unsupported (111) nanosheet comprising 3 cationic layers of orthorhombic Pca21-ZrO2, polar axis c, with 4 H2O taken up on each face and 1 × (H⁺ taken off on the positive face and H⁺ added on the negative face) per 46 Å² cell
functional: r2SCAN+rVV10
remark: not checked against measurements
change from the bulk in the spacing between cation layers 1 and 2 (counted from the polarization's positive face): -0.6 %
change from the bulk in the spacing between cation layers 2 and 3 (counted from the polarization's positive face): -0.4 %

freestanding HfO2 thin film with (111) orientation and 5 cation layers derived from the R3 bulk structure, indexed on a 5.1 × 5.1 × 5.1 Å cell, at -1.5% biaxial strain, bare, faces named by its polarization as cut
functional: r2SCAN+rVV10
remark: this method missed its lab check; the film left that phase as it relaxed, and what it became depends on the search
change from the bulk in the spacing between cation layers 1 and 2 (counted from the polarization's positive face): -3.4 %
change from the bulk in the spacing between cation layers 2 and 3 (counted from the polarization's positive face): -1.3 %
change from the bulk in the spacing between cation layers 3 and 4 (counted from the polarization's positive face): -1.3 %
change from the bulk in the spacing between cation layers 4 and 5 (counted from the polarization's positive face): -3.4 %

freestanding Hf0.5Zr0.5O2 membrane with (-111) faces and 5 cation layers, derived from the monoclinic P21/c polymorph, Hf and Zr in alternate planes, 2×1 cell, bare
functional: r2SCAN+rVV10
remark: this method missed its lab check
change from the bulk in the spacing between cation layers 1 and 2 (counted from the surface, mean of both faces): 0.5 %
change from the bulk in the spacing between cation layers 2 and 3 (counted from the surface, mean of both faces): 0.2 %